| crystal | symmetry | functional | cell volume per atom [Å³ per atom] |
|---|---|---|---|
| Sb2RuFeO6 | R3, rhombohedral | DFT (PBEsol) | 12.2 |